Computed values

trigonal BaLaSn<sub>2</sub>Ge<sub>2</sub> [P-3m1, #164] | DFT (r2SCAN) | cell volume per atom: 30 Å³/atom
orthorhombic Pb<sub>2</sub>HfTiO<sub>6</sub> [Imm2, #44] | hybrid DFT (HSE06) | heat of formation: -2.4 eV atom⁻¹
orthorhombic TiTaMoAl [Cmm2, #35] | DFT (r2SCAN) | cell volume per atom: 16 Å³/atom
CsKCaBrI3 [Imm2], on the lattice of CsRbCaBrI3 | HISS | lowest optical phonon frequency at Γ (imaginary shown as negative): -42.48 cm⁻¹
hexagonal BaO [P6<sub>3</sub>/mmc, #194], wurtzite starting geometry | BLYP | energy difference ΔE vs. the rock salt (B1) structure: 13.85 meV per atom
rhombohedral In<sub>3</sub>GaTe<sub>2</sub>Se<sub>2</sub> [R3m, #160] | MVS | electron band mass: 0.20 m_e
TiNbAl4 [F-43m] | DFT (r2SCAN) | density of states within about 0.2 eV of the Fermi energy: 0.443 states/eV per atom | modulus of rigidity (Hill average): 105.1 GPa | Hill-averaged Young's modulus: 251.0 GPa | elastic modulus C<sub>11</sub>: 289.0 GPa | elastic modulus C<sub>12</sub>: 60.48 GPa | elastic modulus C<sub>44</sub>: 99.42 GPa
Li2TlAsI6 [R-3] | optB88-vdW | elastic modulus C<sub>13</sub>: 8.62 GPa | elastic modulus C<sub>33</sub>: 14.56 GPa | elastic modulus C<sub>44</sub>: 6.65 GPa | Poisson's ratio ν<sub>H</sub> in the Hill approximation: 0.275 | longitudinal acoustic velocity (polycrystalline average): 2.243 km s⁻¹ | speed of sound (shear waves, polycrystal): 1.250 km s⁻¹
tetragonal Pt<sub>8</sub>NiPd [P4/m, #83], +0.8% isotropic strain within the (001) plane | HSEsol | calculated band gap: 0.0 eV
orthorhombic GaVO<sub>4</sub> [Cmcm, #63] | DFT (LDA) (remark: without LO-TO splitting) | maximum zone-center phonon frequency (no LO-TO splitting): 968 cm⁻¹
monoclinic AuGeAs<sub>2</sub> [C2/m, #12] | DFT (r2SCAN) (remark: without LO-TO splitting) | maximum zone-center phonon frequency (no LO-TO splitting): 254 cm⁻¹
trigonal In<sub>4</sub>Al<sub>2</sub>N<sub>5</sub>As [P3m1, #156] | PET-MAD-S 1.6 (machine-learned potential) (remark: without LO-TO splitting) | maximum zone-center phonon frequency (no LO-TO splitting): 789 cm⁻¹
InAlGa2S6 [Cm] | DFT-PBEsol | cell volume per atom: 20 Å³/atom
hexagonal BaGeAs [P-6m2, #187] | PET-MAD-S 1.6 (machine-learned potential) | elastic modulus C<sub>44</sub>: 25.37 GPa | Poisson's ratio ν<sub>H</sub> in the Hill approximation: 0.358
triclinic GaPO<sub>2</sub>Se<sub>2</sub> [P1, #1] | DFT (r2SCAN) (remark: doubtful) | electron band mass: 0.46 m_e
tetragonal K<sub>2</sub>MoF<sub>5</sub> [P4/mmm, #123] | r2SCAN+SOC (remark: not the ground state) | largest local magnetic moment (spin contribution): 2.549 Bohr magnetons | largest absolute orbital contribution to an atom's magnetic moment: 0.057 Bohr magnetons